Simulation summary

[PBEsol] vacancy-ordered double perovskite cesium chlorostannate (Fm-3m, #225), -3% (001) biaxial strain, out-of-plane dimension fixed: strain energy per atom = 5.283 meV per atom, mean biaxial stress (tension positive) = -0.978 GPa
[PBEsol] Pb3ZrTi2O9 (Pmm2), -1.5% biaxial strain in the (010) plane: strain energy per atom = 3.960 meV per atom, mean biaxial stress (tension positive) = -2.982 GPa
[MACE-MPA-0 (machine-learned potential)] RbLaAu4O8 (I-4, #82), ε_biax = -2.4% in the (001) plane: strain energy per atom = 7.459 meV per atom, mean biaxial stress (tension positive) = -3.394 GPa
[GFN1-xTB (tight binding)] ordered Sn0.3Si0.7 (R3m, #160), ε_biax = -2.4% in the (0001) plane: strain energy per atom = 12.51 meV per atom, mean biaxial stress (tension positive) = -3.426 GPa